Si3Ge3N8 [Cc] by DFT-LDA (remark: doubtful: it includes the strain energy of another functional's geometry) → ΔEf -0.98 eV atom⁻¹
CsK2TlCl4 [P2/m, #10] by r2SCAN meta-GGA → atomic volume 34.4 Å3/atom
ZnAlBiS [R3m, #160] by HSE06 hybrid DFT → calculated band-gap energy 0.00 eV
Ba4Zn3CdSn4 [Imm2] by HSE06 hybrid DFT → D(E) averaged from about 0.4 eV below to about 0.4 eV above EF 0.218 states/eV per atom